Calculated properties

tetragonal Lu4SbSe3 (space group I4/mmm, tetragonal); HSE06 hybrid DFT (remark: without LO-TO splitting); highest zone-center phonon 204 cm-1
tetragonal MnIn (space group P4/mmm, tetragonal); MACE-MPA-0 (machine-learned potential); formation energy 0.2 eV/atom
tetragonal Sc4TaCd5 (space group P4/mmm, tetragonal); DFT (PBEsol); bulk modulus 85 GPa
La4BiS7 (space group P-4m2), at 3 GPa; DFT-LDA; density of states within about 0.4 eV of the Fermi level 0.212 states/eV per atom